Simulation summary

r2SCAN gives the H-Ga pair (H_i–Ga_Hf) in ordered Hf0.5Zr0.5O2 in Pc (polar orthorhombic phase, alternating Hf/Zr (001) layers, charge state -2) (remark: such values missed their lab check) an O 1s XPS binding energy shift from the pristine host (initial-state approximation, one atom 4.5 Å away from the defect center) of -0.40 eV and an O 1s XPS binding energy shift from the pristine host (initial-state approximation, one atom 4.7 Å away from the defect center) of -0.40 eV. ωB97M-V//ωB97X-D3(BJ) gives gaseous LuS⁻ (anion of: lutetium monosulfide) a ground-state multiplicity of 1.